First-principles data

RPBE//r2SCAN+rVV10 predicts that the reaction O-H* + SiH3(NiPr2) → O-SiH3* + HNiPr2 (first ligand exchange) on bixbyite Y2O3(111) with a bridging hydroxyl coverage of 3.1 OH/nm² (in-plane supercell area 1.94 nm²) (remark: r2SCAN+rVV10 missed its lab check on barriers; a higher saddle may lie on the way; the path ends above the lowest product, and the step's own rise may be far lower) has an energetic span of the reaction path, desorption included (largest rise from any state to a later one) of 1.10 eV.

BEEF-vdW on rescaled rev-vdW-DF2 geometries predicts that O migration at Pd(111) (toward the bulk) (θ_O = 5.0 nm⁻² (3 atoms/cell), least-bound atom, IS: lowest subsurface minimum at depth ≤ 2.15 Å, FS: lowest minimum at depth 2.15–4.3 Å, rest of the adlayer still adsorbed) (remark: not checked against measurements) has an energy barrier for the entire pathway, neglecting zero-point vibrational energy of 1.55 eV.

rev-vdW-DF2//r2SCAN+rVV10 predicts that the etch step (*O)SiF3 + F(g) → *O• + SiF4(g) (F• breaking the last Si-O back bond, from the Si side; once the site has reacted with 2 HF) on a-SiO2 with 4.1 F/nm² (initial bond lengths at one Si site: Si–F 1.56, 1.57, 1.57 Å, Si–O 1.60 Å, cell area 1.45 nm²) (remark: r2SCAN+rVV10 missed its lab check on barriers; no saddle was found; one patch of a glass that a learned potential made; one site of one small amorphous model; semilocal DFT tends to lower or remove radicals' barriers; the surface is metastable, as it has a lower form) has an effective barrier including desorption, defined as the largest rise from any state to a later state of 0.37 eV.

BEEF-vdW on rescaled rev-vdW-DF2 geometries gives inward diffusion of F at the Sc-terminated ScSi(010) surface (axes c < a < b, the most weakly bound atom of an adsorbed layer of 10.3 F atoms/nm² (6 per cell), with the others left on the surface, from its most stable site up to 2.15 Å deep to that 2.15 to 4.3 Å deep) (remark: not checked against measurements; metastable, as a structure with another adatom moved lies lower; a whole plane shifted sideways, so it may depend on the slab's size; a lower minimum on the outer side makes the barrier from there higher; the saddle leads to a state with a displaced host atom; the saddle leads to a state with another adatom moved) an energy barrier for the entire pathway, neglecting zero-point vibrational energy of 1.30 eV.